{"formula": "Mg impurity replacing Hf at the 180° DW on (100) in the polar o-phase (Pca2_1) of Hf0.5Zr0.5O2", "case": "tetragonal order reversed, polar layers in registry, cation planes alternating along the c axis, q = -2 e, defect site (0, 0, 0) referred to the non-polar parent cell, 1 defect / 51 Å² of wall, O-through-cation-plane wall motion", "xc": "PBEsol on r²SCAN+rVV10 geometries", "remark": "not checked against measurements; the wall slides freely from some places; uncorrected for its images' field, which can attract the wall", "largest overall uphill energy for the domain wall to get past the defect, easier of the two directions [eV]": 0.385, "maximum cumulative energy rise as the domain wall passes the defect, harder direction [eV]": 0.480}
{"formula": "Sc in place of Al paired with a vacancy of N at the 180° domain wall on (21-30) in wurtzite AlN", "case": "an IDB* with a kink every 2½ cells, whose step moves those kinks, charge +1, defect at (0.333, 0.667, 0) and (-0.333, 0.333, 0) of the non-polar parent's cell, one defect per 123 Å² of wall", "xc": "LDA on r²SCAN+rVV10 geometries", "remark": "not checked against measurements; uncorrected for its images' field, which can attract the wall", "largest overall uphill energy for the domain wall to get past the defect, easier of the two directions [eV]": 1.814, "maximum cumulative energy rise as the domain wall passes the defect, harder direction [eV]": 1.852}